First-principles data

compound  case  functional  remark  E_coads (both molecules before reaction, negative when bound) [eV]  overall reaction energy (isolated reactants to isolated products) [eV]  E(adsorbed products) − E(separated reactants) [eV]  energy required to desorb the volatile reaction product [eV]
H/Ge(100)-(2×1) with H-Ge-Ge-H dimers  etch step (*Ge)2(*GeH)GeF + HF(g) + H2O(g) → (*Ge)2GeF2 + *GeH2 + H2O(g) (HF breaking the Ge-Ge dimer bond, with H2O as the proton's relay), 1.28 nm² cell  HSE06-D3(BJ)//r²SCAN+rVV10  not checked against measurements  -0.86  -0.50  -0.80  0.30
α-cristobalite SiO2(101) with 4.9 single silanols per nm²  etch step (*O)2HfF2 + HF(g) + H2O(g) → (*O)HfF3 + *OH + H2O(g) (HF breaking the Hf-O back bond, with H2O as the proton's relay; once the site has reacted with 1 HF; Hf in place of the reacting Si atom; the site also has a dative bond to *OH), 1.63 nm² cell  RPBE//r²SCAN+rVV10  not checked against measurements  -0.67  -0.14  -0.36  0.22